Computed values

Sc7Os2Te2 (Imm2), no spin | r²SCAN | G 36 GPa | E 94.5 GPa
Ba2HfSe4 (I4/mmm) | r²SCAN | G 27 GPa | E 68 GPa
NaBC5 (Pm), no spin | r²SCAN | G 81 GPa | E 199 GPa
LiTi2O2 (R-3m) | r²SCAN | G 97.6 GPa | E 238 GPa
Ir2RuSi (I4/mcm) | r²SCAN | G 110 GPa | E 295 GPa
LiMoB4 (P6/mmm) | r²SCAN | G 132 GPa | E 311 GPa
CrZnAl2 (I4/mmm), no spin | r²SCAN | G 104 GPa | E 251 GPa
ordered Sr0.5Ca0.5CO3 (Pmc21) | r²SCAN | G 31 GPa | E 81 GPa
NaLaZn2Sn2 (P63/mmc), no spin | r²SCAN | G 34 GPa | E 80 GPa
CsNa11Th6F36 (R3) | r²SCAN | G 14.6 GPa | E 39 GPa
Cr6PtSi (Pm-3) | r²SCAN | G 93 GPa | E 219 GPa
YIr2In (Fm-3m) | r²SCAN | G 68 GPa | E 180 GPa
LuHfAsSe (R3m) | r²SCAN | G 43 GPa | E 114 GPa
Y2S3 (Pnma) | r²SCAN+rVV10 | G 47 GPa | E 119 GPa
dirhenium heptoxide (C2/m) | r²SCAN+rVV10 | G 29 GPa | E 68.1 GPa
GdScB4 (P6/mmm) | r²SCAN | G 166 GPa | E 378 GPa
Ir4Cu2B3 (Amm2) | GGA-PBE | G 97 GPa | E 256 GPa
MnSn2O6 (P42/mnm) | GGA-PBE | G 92.2 GPa | E 237 GPa
CsTl2VO4 (P21/m) | r²SCAN+rVV10 | G 9 GPa | E 25 GPa
Ta2Co3Si (P63/mmc) | r²SCAN | G 134 GPa | E 345 GPa
HoThAsSe (R3m) | r²SCAN | G 42 GPa | E 109 GPa
Lu3PbC (Pm-3m) | r²SCAN | G 71.2 GPa | E 170 GPa
Sm2NbN3 (P-3m1) | GGA-PBE | G 121 GPa | E 300 GPa
CaGa2 (Imma) | r²SCAN | G 37 GPa | E 91 GPa